DFT results

Ge1 Ni1 Si1 Ti1 (100) in Pmn21, slab thickness = 3.8 Å by r²SCAN => density of states within about 0.2 eV of the Fermi level 0.507 states/eV per atom
Cd3 S2 Se2 Zn1 in P3m1, zinc-site magnesium, 1/4 substitution by r²SCAN => lattice constant a 4.165 Å, lattice constant c 13.75 Å, mean distance from the doped site to its 4 nearest neighbours 2.550 Å, change in volume per atom 0.793 %
C2 Nb1 Ta1 (110) in P4/mmm, slab thickness = 6.6 Å by PW91 => work function 3.55 eV
S4 Sn1 Sr2 in Ama2, neutral vacancy on the strontium sublattice (8-fold site), 28 atoms per supercell by r²SCAN => calculated widest gap near the Fermi level 2.785 eV, calculated gap between filled and empty levels 0.000 eV
Cu3Au-type VPt3 (111), slab thickness = 9.1 Å by GGA-PBE => surface energy 1.70 J/m²
C2 Sc1 V1 (11-20) in R-3m, slab thickness = 6.1 Å by GGA-PBE => density of states within about 0.2 eV of the Fermi level 0.251 states/eV per atom
F4 Na1 Y1, (11-20)-oriented slab, ~8 Å thick ({110} of the parent cubic lattice), outermost Y replaced by Sb by LDA => calculated band gap 4.72 eV
Ga4 Ru3 in P-1, -0.5% biaxial strain in the (100) plane by GGA-PBEsol => density of states within about 0.4 eV of the Fermi level 0.717 states/eV per atom